Relaxed structures from a DFT study of the gas-phase abstraction Mo((CH3)3CN)2Cl2 + CH3 → Mo(CH3C(CH2)(CH3)N)((CH3)3CN)Cl2 + CH4

They can include metastable forms and fragments. Learned potentials proposed many of the starting structures.

A free molecule (8 C, 2 Cl, 17 H, 1 Mo and 2 N atoms, doublet), relaxed in ωB97X-D3(BJ):
30
pbc="F F F"
Mo 0.546 2.053 -0.199
C 0.74 -1.099 1.695
H 0.288 -2.062 1.945
H 1.732 -1.078 1.236
C 0.16 0.174 2.24
C 0.872 0.562 3.554
H 0.464 1.511 3.935
H 0.723 -0.222 4.313
H 1.95 0.688 3.381
C -1.355 0.061 2.464
H -1.868 -0.19 1.525
H -1.756 1.015 2.837
H -1.568 -0.725 3.206
N 0.395 1.257 1.3
C -1.218 -1.01 -1.36
H -0.846 -1.289 -0.363
H -2.104 -0.367 -1.241
H -1.519 -1.926 -1.893
C -0.126 -0.277 -2.146
C 1.144 -1.13 -2.252
H 1.942 -0.571 -2.765
H 1.502 -1.411 -1.251
H 0.935 -2.049 -2.821
C -0.632 0.127 -3.538
H -0.91 -0.769 -4.115
H 0.149 0.672 -4.088
H -1.515 0.778 -3.452
N 0.221 0.944 -1.446
Cl 2.738 2.677 -0.412
Cl -1.086 3.655 -0.289
